DFT results

Formula	Space group	System	Method	Net magnetic moment [μB per atom]
Co3 Rh1 Ru1	Cm	-	r²SCAN	1.58
Fe6 Ge2 Si1	P-62m	-	WC	1.34
Co1 Cu5 Ti6	C2/m	(001) surface, 6.3 Å film	LDA	0.20
Co1 Pd2	C2/m	-	HSE03	0.93
Mn4 Sn4 Y3	Immm	-	r²SCAN	1.44
Ba1 Cr1 S3	P63/mmc	(10-10) surface, 17.1 Å film	r²SCAN	0.40
Cu2MoCl6	R-3	sheet, 2 layers	r²SCAN+D3(BJ)	0.22
Co1 Ge2 Ni1 Sc1	I-4m2	-	r²SCAN	0.25